DFT results

| Formula | System | Functional | Remark | Infrared intensity (per cell, summed over both in-plane directions) [km/mol] |
|---|---|---|---|---|
| (101) surface of α-cristobalite SiO2 with 4.9 Q³ silanols/nm² | band of the bend of OH bonded to Al (mixed with the symmetric Al-O stretch of OH bonded to Al; skeletal bend at Al bonded to four O; the higher in wavenumber of 2 such; one mode per cell) at the reacting site before the step Al-O-H* + HfCl4 → Al-O-HfCl3* + HCl (earlier: AlMe3 monomer binds at O-H and loses Me as CH4, then H2O replaces the grafted group's Me with OH, releasing CH4 (twice)), computational cell 1.6 nm² in area | PBEsol | not checked against measurements; less sure, as it couples to atoms that were held; rough, from few k-points | 66 |